DFT results

PET-OMat-S (machine-learned potential) gives Cs4Li3AgTi2Te8 (C2) (+1% biaxial strain in the (001) plane) a volume of 38.3 Å³/atom. DFT-PBEsol gives PPd<sub>5</sub> (C2/m) a density of 10.94 g/cm³, a mean distance to the nearest neighbour of 2.350 Å, a lattice constant a of 5.450 Å, a lattice constant b of 7.775 Å, a lattice constant c of 8.252 Å and a β of the conventional cell of 102.2 °. DFT-PBEsol gives Hg<sub>6</sub>Mg<sub>2</sub>S<sub>5</sub>Se<sub>3</sub> (P3m1) (+2.4% biaxial strain in the (11-20) plane, other dimensions held) an energy relative to the unstrained cell of 10.46 meV/atom and a mean in-plane stress, positive in tension of 2.617 GPa. DFT (LDA) gives FeIr3 (Pm-3m) (-1.6% uniaxial strain along [001]) a net magnetic moment of 0.00 μB/atom. DFT-PBEsol gives Ba<sub>2</sub>MoO<sub>6</sub>Pb (I4/m) (remark: doubtful) a mean electron effective mass of 2.04 m_e. SevenNet-l3i5 (machine-learned potential) predicts that La<sub>3</sub>Mg<sub>4</sub>Y (P4/mmm) has a formation energy of -0.11 eV/atom. DFT-r2SCAN gives Mg2Cd2ZnS5 (P1) (P1 order with 55% unlike pairs) an energy relative to the Cm order of -1.315 meV/atom. DFT-PBEsol predicts that PtCu15 (P-6m2) has a volume of 11.6 Å³/atom. SevenNet-0 (machine-learned potential) predicts that As<sub>2</sub>HfPb<sub>2</sub>Zr<sub>3</sub> (P3m1) has a volume of 23.1 Å³/atom. rev-vdW-DF2 gives Mn<sub>2</sub>S<sub>6</sub>Ti (C2/m) (at 2 GPa) a longest distance from Ti to its first shell of neighbours of 2.401 Å and a change in volume of -5.019 %. PET-OMAD-S (machine-learned potential) gives Cd<sub>6</sub>PbS<sub>3</sub>Se<sub>4</sub> (R3m) a formation energy of -0.50 eV/atom. DFT-r2SCAN gives Ir<sub>2</sub>Ta (Pnma) a density of 20.47 g/cm³, a mean distance to the nearest neighbour of 2.702 Å, a lattice constant a of 5.563 Å, a lattice constant b of 3.941 Å, a lattice constant c of 8.367 Å and a mean distance from the Ta site to its 12 nearest neighbours of 2.803 Å. DFT-HSE06 predicts that Ni2AgS4 (P2/m) (at 3 GPa) has a calculated band gap of 0.00 eV. PET-OMat-S (machine-learned potential) gives MgPSbSn (I2<sub>1</sub>2<sub>1</sub>2<sub>1</sub>) a formation energy of -0.19 eV/atom. DFT-PBEsol predicts that Fe10CoPd (P-1) has a density of states within about 0.4 eV of the Fermi level of 0.836 states/eV per atom, a spin polarisation near the Fermi level of -10.43 % and a largest spin moment on one atom of 2.628 μB. DFT-PBEsol gives Pb4CdS4Te (I4/m) (-0.5% uniaxial strain along [100]) a mean electron effective mass of 0.21 m_e. HSE06+D3 gives S (C2/c) (-0.75% biaxial strain in the (100) plane) a lattice constant a of 12.92 Å, a lattice constant b of 10.45 Å, a lattice constant c of 8.646 Å, a density of 1.913 g/cm³, a mean distance to the nearest neighbour of 2.027 Å and a shortest distance from S to its first shell of neighbours of 2.020 Å. When unstrained S (Fddd) is measured, the density is 2 g/cm³ (293 K, crystalline). DFT (LDA) gives N<sub>2</sub>Ti<sub>3</sub> (R-3c) (remark: doubtful: it includes the strain energy of another functional's geometry) a formation energy of -1.80 eV/atom. DFT-HSE06 predicts that In2S3 (R-3c) (+3.6% shear strain between [11-20] and [1-100]) has a mean electron effective mass of 0.11 m_e. DFT-r2SCAN gives Cu3Sn (P63/mmc) (-2.4% biaxial strain in the (11-20) plane) a reflectance at 589 nm of 60.61 %, a refractive index at 589 nm of 2.776, an extinction coefficient at 589 nm of 3.733, a refractive index at 193 nm of 1.271 and an extinction coefficient at 193 nm of 2.078. DFT-PBEsol predicts that Fe7Ni (I4/mmm) has a bulk modulus of 167 GPa. DFT-r2SCAN gives AgIn<sub>2</sub>NaTe<sub>4</sub> (I-42m) (on the lattice of AgCuIn2Te4) a mean distance to the nearest neighbour of 2.721 Å and a mean distance from the Na site to its 4 nearest neighbours of 2.810 Å. DFT-PBEsol predicts that C<sub>5</sub>NbSi<sub>3</sub>Ti (P3m1) (+0.5% uniaxial strain along [0001]) has a density of states within about 0.2 eV of the Fermi level of 0.317 states/eV per atom, an energy relative to the unstrained cell of 0.241 meV/atom and a uniaxial stress, positive in tension of 1.613 GPa. BLYP gives NiW (Pmma) a formation energy of 0.01 eV/atom.